With DFT-HSE06, we obtain for TlUBr6 (Cc, no. 9) a calculated minimum direct energy gap of 2.85 eV.